Computed values

GGA-PBEsol gives SrCrO2 (P4/mmm) (+1% biaxial strain in the (100) plane) a magnetic moment of 0.00 μB/atom. GGA-PBEsol gives tetragonal RhCo3Ni2Ga6 (I4/mmm) (lattice parameters set to RhCo3Ni2Al6 values) (remark: doubtful) a magnetic moment of 0.10 μB/atom.